Sr2CaSnO (P4/mmm); DFT (PBEsol) (remark: doubtful: the cell and its end members may not have kept one structure); excess enthalpy over a mechanical mixture of Pm-3m Ca₃SnO and Pm-3m Sr₃SnO: 19.71 meV per atom